Simulation summary

With MACE-MPA-0 (machine-learned potential), we obtain for Ag replacing Rh in RhY₃Si₃ in No. 2 (1 in 4) a substitutional energy of 1.74 eV.
With MACE-MPA-0 (machine-learned potential), we obtain for Cd replacing Nb in rhombohedral perovskite potassium niobate (1 in 7) a substitutional energy of 9.74 eV.
With HSE, we obtain for Se substituting for S (2-fold site) in KAsS3 in P1 (1 in 18) a substitutional energy of 0.07 eV.
Calculations on Ca replacing Zn in ZnCu₂GeTe₄ in No. 82 (1 in 4) with HSE yield a substitutional energy of -1.13 eV.
Calculations on Hf replacing Ta (site 1 of 2) in 6R-tantalum disulfide (1 in 8) with PET-OMat-S (machine-learned potential) (remark: doubtful: it includes the strain energy of another functional's geometry) yield a substitutional energy of -1.32 eV.
With r²SCAN+rVV10, we obtain for In substituting for Ge in La2NiGeO6 in C2/m (1 in 4) (remark: not the ground state; doubtful: it includes the strain energy of another functional's geometry) a substitutional energy of 2.17 eV.
Calculations on S replacing N (site 3 of 4) in Ti₅HfN₆ in No. 123 (1 in 24) with r²SCAN+rVV10 yield a substitutional energy of 2.60 eV.
With N12, we obtain for Sb replacing S (next to 1 Hg and 3 Zn) in Zn₃HgCd₂S₆ in No. 156 (1 in 18) (remark: doubtful: it includes the strain energy of another functional's geometry) a substitutional energy of 2.40 eV.
With r²SCAN, we obtain for Se replacing Te (site 1 of 2) in CuY₈As₃Te₄ in No. 166 (1 in 8) a substitutional energy of -0.60 eV.
Calculations on Sn replacing As in ZnPdLa₂As₂O₂ in No. 115 (1 in 8) with r²SCAN+rVV10+SOC yield a substitutional energy of 0.59 eV.
Calculations on Mo substituting for Nb (site 3 of 4) in Ta3Nb5P8 in Amm2 (1 in 10) with GGA-PBEsol yield a substitutional energy of 0.69 eV.
With GGA-PBEsol, we obtain for Se replacing P in Pd₂SrBaP₂ in No. 164 (1 in 8) (remark: doubtful) a substitutional energy of -0.77 eV.
Calculations on Pt substituting for Cu (site 3 of 3) in Cu2C3S3 in P-1 (1 in 8) with SG4 (remark: doubtful: it includes the strain energy of another functional's geometry) yield a substitutional energy of 0.67 eV.
Calculations on N replacing S (site 2 of 3) in W₂NbS₃Te₃ in No. 8 (1 in 9) with r²SCAN+rVV10 yield a substitutional energy of 1.52 eV.
Calculations on C replacing As (site 1 of 2) in Nb₄AsP₃ in No. 8 (1 in 4) with PET-OMat-S (machine-learned potential) yield a substitutional energy of 2.02 eV.
With GGA-PBEsol, we obtain for Gd replacing Y (next to 3 Si and 3 Te) in Y₈Si₃PTe₄ in No. 166 (1 in 16) a substitutional energy of 0.04 eV.
With r²SCAN+SOC, we obtain for Sb replacing Si in IrTaSi in No. 62 (1 in 8) (remark: doubtful: it includes the strain energy of another functional's geometry) a substitutional energy of 3.04 eV.
With r²SCAN, we obtain for Ga replacing Ag (site 1 of 2) in Ag₃PS₄ (silver thiophosphate) in No. 31 (1 in 12) a substitutional energy of 0.40 eV.
With HSE, we obtain for B replacing Ge (site 4 of 4) in Sn₅Ge₇ in No. 115 (1 in 14) (remark: doubtful: it includes the strain energy of another functional's geometry) a substitutional energy of 1.21 eV.
With r²SCAN+SOC, we obtain for Si replacing Bi in BiIn₂Ni₂ in No. 156 (1 in 6) (remark: doubtful: it includes the strain energy of another functional's geometry) a substitutional energy of -0.90 eV.
Calculations on Ag replacing Pt in Cu₅Ni₂Pt in No. 55 (1 in 4) with MS-PBEl (remark: doubtful: it includes the strain energy of another functional's geometry) yield a substitutional energy of 0.97 eV.
With LDA, we obtain for Pb replacing Cu in CuBS₂ in No. 122 (1 in 8) (remark: doubtful: it includes the strain energy of another functional's geometry) a substitutional energy of 4.60 eV.
Calculations on Bi substituting for Te (3-fold site) in RuFeTe4 in P2/m (1 in 16) with WC (remark: doubtful: it includes the strain energy of another functional's geometry) yield a substitutional energy of 0.74 eV.
Calculations on Lu replacing Mo in 2H-molybdenum ditelluride (1 in 8) with r²SCAN+SOC (remark: doubtful: it includes the strain energy of another functional's geometry) yield a substitutional energy of -0.42 eV.